compound, space group, system, theory, remark, conduction band minimum below the vacuum level [eV], observed
AlSb, -, "(110) surface, t_film = 13.1 Å", GGA-PBE, -, 3.92, "electron affinity 3.65 eV (single crystal, (110) face, photoelectric threshold minus gap)"
ordered Sn0.5Ge0.5Se, -, two-dimensional (2D) nanosheet, GGA-PBEsol, doubtful, 3.75, -
CdS, "P6_3mc, No. 186", "(10-10) surface, t_film = 7.3 Å", GGA-PBE, -, 4.46, "CdS (wurtzite, P63mc): electron affinity 4.73 eV"
3R-WS2, -, "two-dimensional (2D) nanosheet, N = 2 layers", HSE06 hybrid DFT, doubtful, 3.64, -